Calculated properties

At the rev-vdW-DF2//r2SCAN+rVV10 level, the reaction O-[C4H12NSi]* + HfI4 → O-HfI3* + [C4H12NSi]I at a full inhibitor layer of bis(dimethylamino)dimethylsilane (bound by SiMe2(NMe2)2 + H* → SiC4H12N* + C2H7N; 2.1 per nm²), less one molecule per cell, on amorphous SiO<sub>2</sub> with 4.1×10¹⁴ OH/cm² (1.45 nm² supercell) (remark: not checked against measurements; one patch of a glass that a learned potential made; the reference layer relaxed to a lower form; the slab has a lower form) shows a transition-state energy (relative to the separated reactants) of 1.05 eV, an activation barrier (from the adsorbed state) of 1.57 eV, a reaction energy (from the separated reactants to the adsorbed products) of -0.13 eV and a reaction energy (from the separated reactants to the separated products) of 0.39 eV.
According to RPBE ΔSCF on r2SCAN+rVV10 geometries, a surface Ti atom (bonded to 7 Si, and to N and Ta of the adsorbate; 0.1 Å above the adsorbate-free surface's top heavy atom) beside reacted Ta(NtBu)(NEt2)3 (split into C12H29N3Ta (on Si and Ti) and C4H10N (on Si and Ti)) on clean C54-TiSi<sub>2</sub>(001) (surface coverage 0.64 nm⁻²) (remark: its lab check passed, but had no case like this; the thin slab distorts; the surface is metastable, as it has a lower form; other products may be lower) has a core-level Ti 2p3/2 binding-energy shift (relative to the substrate's own line) of 0.51 eV.
At the r2SCAN + defect scattering theory level, interstitial N in ScSi (space group Cmcm) (remark: not checked against measurements) shows a residual resistivity in the dilute limit (averaged over directions) of 32.1 μΩ cm per at.%, a residual resistivity in the dilute limit (along a) of 46.1 μΩ cm per at.%, a residual resistivity in the dilute limit (along b) of 41.3 μΩ cm per at.% and a residual resistivity in the dilute limit (along c) of 8.86 μΩ cm per at.%.
At the HSE06 hybrid DFT level, a Mo<sub>C</sub> center in 4H-silicon carbide (substitutional site 2b, coordination number 4 with Si ligands, mean bond length at the site 1.88 Å) (remark: less sure for a partly filled d or f shell; the host's gap may be too narrow) shows a transition level above valence band (+3/+2) of 0.43 eV, a transition level below conduction band (+3/+2) of 2.71 eV, a transition level above valence band (+2/+1) of 1.23 eV, a transition level below conduction band (+2/+1) of 1.91 eV, a transition level above valence band (+1/0) of 1.69 eV and a transition level below conduction band (+1/0) of 1.44 eV.
According to PBEsol on r2SCAN geometries, vacancy-assisted Ru migration in hexagonal vanadium nitride (VN) (space group No. 187) (on the V sublattice, in a pair with one V vacancy) (remark: the same calculation in r2SCAN missed its lab check) has an activation energy of diffusion at a fixed vacancy concentration of 2.56 eV.
At the rev-vdW-DF2//r2SCAN+rVV10 level, the reaction Ru(tmm)(CO)3 → Ru(tmm)(CO)2* + CO (Ru(tmm)(CO)3 = tricarbonyl(trimethylenemethane)ruthenium) on a-Si<sub>3</sub>N<sub>4</sub> with 4.3 F/nm² and 4.3 NH/nm² (1.16 nm² supercell) (remark: r2SCAN+rVV10 missed its lab check on barriers; its edge-sharing tetrahedra may be unusually reactive; one patch of a glass that a learned potential made; the slab has a lower form) shows an activation barrier (from the adsorbed state) of 1.90 eV and a transition-state energy (relative to the separated reactants) of 1.31 eV.
At the DFT (PBEsol) level, the band of the bend of GeH bonded to three Ge (4 modes per cell) at the reacting site after the step PH3(g) → PH2* + H* (at two bonded surface atoms (bare Ge and bare Ge)) on otherwise H-covered Ge(110) (1.4 nm² cell) (remark: the product may have lower forms) shows a harmonic wavenumber (intensity-weighted mean) of 538 cm-1.
According to RPBE on rescaled rev-vdW-DF2 geometries, the Ti<sub>5</sub>Si<sub>3</sub>(0001) slab with one C atom substituted at the Si site 2.6 Å below its Si/Ti-terminated surface (remark: the same calculation in rev-vdW-DF2 missed its lab check on pure metals) has a substitution energy (C taken from gaseous CH4 minus 2 H2, Si returned to solid Si) of 3.32 eV and a segregation energy (from the like site 5.1 Å deep, negative if this site is favored) of -0.11 eV.
At the optB88-vdW//rev-vdW-DF2 level, H adatom on Ru(0001) already carrying 9.8 NH species/nm² (surface cell area 1.02 nm²) (remark: the same calculation in rev-vdW-DF2 missed its lab check on clean surfaces) shows a formation energy (against H2(g)) of -0.11 eV and a change in adsorption energy from the clean surface (positive if weaker) of 0.45 eV.
According to ωB97M-V/SMD//B3LYP-D4, aqueous Si–N bond cleavage in Si(OH)<sub>2</sub>F-NHSiH<sub>3</sub> (Si3N4 cluster model) by H2O with the assistance of H<sub>3</sub>PO<sub>4</sub> (3 additional explicit water molecules, 1 M etchant, associative mechanism) (remark: this method missed its lab check) has an electronic energy of the reactant complex relative to the separated reactants of -44.5 kJ/mol, an electronic energy of the first transition state relative to the separated reactants (Si-O forms) of -24.9 kJ/mol, an electronic energy of the first intermediate relative to the separated reactants (adduct) of -37.8 kJ/mol, an electronic energy of the second transition state relative to the separated reactants (H transfer) of -25.6 kJ/mol, an electronic energy of the second intermediate relative to the separated reactants (adduct) of -41.0 kJ/mol and an electronic energy of the third transition state relative to the separated reactants (H transfer) of -35.7 kJ/mol.
At the LAK level, monoclinic molybdenum tetraphosphide (MoP<sub>4</sub>) (space group No. 15) (r²SCAN geometry, a < c < b setting) (remark: its Fermi surface is small, so slight doping could change this greatly) shows a mean Fermi velocity of 2.82 ×10⁵ m/s.
According to r2SCAN on HSE06 geometries, a Ru<sub>i</sub> center in monoclinic hafnium oxide (charge +1, spin 1/2, about Ci symmetry, nucleus: Hf with 7 O at 2.07 to 2.26 Å and 1 Ru at 2.52 Å, 2.52 Å from the atom with the most spin, mean of 2 alike) (remark: hardly checked against measurements for such a metal; the isotropic part lacks core polarization) has an isotropic ¹⁷⁷Hf hyperfine coupling a of -1.87 MHz and an axial ¹⁷⁷Hf hyperfine coupling b (A∥ = a + 2b) of 0.30 MHz.
According to HSE06 hybrid DFT, the (Cu<sub>Zn</sub>–V<sub>Zn</sub>) defect complex in zinc oxide (ZnO) (charge 0, spin 3/2, about C1 symmetry, nucleus: Cu with 4 O at 1.82 to 1.94 Å, part of the defect and with the most spin) (remark: transition-metal guests' couplings missed their lab check; sensitive to the k-mesh; rough, as it's sensitive to the k-mesh; the orbital term is left out, and may be large) has an axial ⁶³Cu hyperfine coupling b (A∥ = a + 2b) of -28.6 MHz.
According to optB88-vdW//PBE0-D3(BJ), the gas-phase reaction SiF3N(CH3)2 → SiF3N(CH2)(CH3) + H (remark: not checked against measurements) has a reaction enthalpy at 298 K of 382.2 kJ/mol.
According to rev-vdW-DF2, CH<sub>3</sub>CHC adsorbed on δ-Ni<sub>2</sub>Si(100) (b < a < c setting) with Ni termination has a shortest bond from adsorbate C to surface Ni of 1.90 Å, a shortest bond from adsorbate C to surface Si of 1.92 Å, a longest C-C bond length within the adsorbate of 1.51 Å and a C-H bond length within the adsorbate of 1.10 Å.
At the r2SCAN+rVV10 level, the ligand transfer O* + SF4 → O-SF3* + F*, which hands F to a top W atom (originally bonded to 5 O) on bare monoclinic WO3(001) (1.08 nm² cell) (remark: not checked against measurements; a higher saddle may lie on the way; a lower path may exist) shows an activation barrier (from the adsorbed state) of 1.31 eV, a transition-state energy (relative to the separated reactants) of 0.29 eV, a reverse barrier of 0.68 eV and an overall barrier (largest rise from any state to a later one) of 1.31 eV.
At the PBE0-D3(BJ) on a saddle from the learned potential OrbMol-v2 level, the gas-phase proton-transfer reaction TiBr<sub>4</sub> + N<sub>2</sub>H<sub>4</sub> → Ti(NH<sub>2</sub>NH)Br<sub>3</sub> + HBr (remark: not checked against measurements; DFT didn't confirm this saddle) shows a transition-state electronic energy relative to the separated reactants (singlet path, step 1 of 2) of -13.3 kJ/mol.
At the HSE06 on r2SCAN+rVV10 geometries level, zinc blende AlN doped with 25% In on the cation sites (unstressed, disorder represented by a single Al<sub>36</sub>In<sub>12</sub>N<sub>48</sub> quasirandom cell) (remark: not checked against measurements) shows an energy relative to the wurtzite phase of 38.5 meV per formula unit.
According to LAK on r2SCAN geometries, an O atom (neighbours Ga at 1.84 Å (which has 4 O), Zn at 1.94 Å (4 O), In at 2.08 Å (5 O); 3.29 Å from the defect) at an O vacancy (charge 0; the missing O was bonded to 1 In, 1 Ga and 1 Zn; nearest metals Zn at 1.6 Å, Ga at 1.8 Å, In at 2.5 Å, Zn at 2.6 Å and In at 3.1 Å) in low-density a-InGaZnO<sub>4</sub> (ρ = 5.24 g/cm³) (remark: such values missed their lab check; a learned potential made the glass) has a quadrupole coupling C_Q of ¹⁷O of 3.98 MHz and a field-gradient asymmetry η of 0.32.
At the PBE0-D3(BJ)//ωB97X-D3(BJ) level, the gas-phase dissociative electron attachment e⁻ + Si(OH)(OtBu)3 → Si(OtBu)3⁻ + OH (remark: not checked against measurements) shows a thermochemical threshold energy at 0 K of 4.50 eV.
At the LAK on r2SCAN geometries level, an In atom (bonded to 5 O; 3.84 Å from the defect) at an O vacancy holding one H (charge +1; as H on metal; the missing O was bonded to 1 In and 2 Ga; nearest metals Ga at 1.8 Å, In at 2.2 Å, Ga at 2.9 Å, Ga at 3.4 Å and Ga at 3.6 Å) in amorphous InGaZnO_x (In/Ga/Zn molar ratio 2/3/1) (remark: such values missed their lab check, which had only other elements; a learned potential made the glass; includes a lasting rearrangement of the glass) shows a quadrupole coupling C_Q of ¹¹⁵In of -114 MHz.
At the DFT-LDA level, polar orthorhombic (Pca21) ZrO2 with Ce on 3.12% of the cation sites (stress-free, one quasi-random Zr31CeO64 cell, single domain, axis 1 the long one and 3 along the polarization as counted from fluorite) (remark: not checked against measurements) shows an elastic constant C11 of 397 GPa, an elastic constant C22 of 391 GPa, an elastic constant C33 of 370 GPa, an elastic constant C23 of 134 GPa, an elastic constant C13 of 130 GPa and an elastic constant C12 of 166 GPa.
According to DD-PBE0 on HSE06 geometries, a V<sub>O</sub> center in sapphire (alumina) (charge -1, spin 1/2, about C1 symmetry, nucleus: O with 4 Al at 1.82 to 1.97 Å, 1.89 Å from the atom with the most spin) (remark: this charge is never the stable one) has an isotropic ¹⁷O hyperfine coupling a of -57.8 MHz, an axial ¹⁷O hyperfine coupling b (A∥ = a + 2b) of -5.19 MHz, a quadrupole coupling eQVzz/h of ¹⁷O of 2.36 MHz and a net spin on the atom (in its Voronoi cell) of 0.044 electrons.
At the binary-encounter-Bethe (BEB) theory on Hartree-Fock orbitals with an ωB97M-V threshold level, gaseous BH2Me (name: methylborane) (remark: not checked against measurements) shows a peak total electron-impact ionization cross section of 5.69 Å² and an electron energy at the peak of the ionization cross section of 71 eV.